Task: estimate the PET-MAD-S 1.6 (machine-learned potential) result for Sr2CaLaIr (P4/mmm).
Answer: shear modulus (Hill average) 16.73 GPa, Young's modulus (Hill average) 42.80 GPa, elastic constant C11 55.81 GPa, elastic constant C12 6.44 GPa, elastic constant C13 23.10 GPa and elastic constant C33 92.02 GPa